Calculations on a beryllium-on-aluminum substitution (site 2 of 2) in Al₃BN₄ [P4̄2m] (1-in-12 doping, with +2.4% equibiaxial strain parallel to (001)) with HSEsol yield a calculated widest gap near the Fermi level of 3.760 eV and a calculated gap between filled and empty levels of 0.000 eV.

With HSEsol, we obtain for Se substituting for Te in a sheet of WTe2 (1 in 24) a calculated widest gap near the Fermi level of 1.753 eV and a calculated gap between filled and empty levels of 1.753 eV.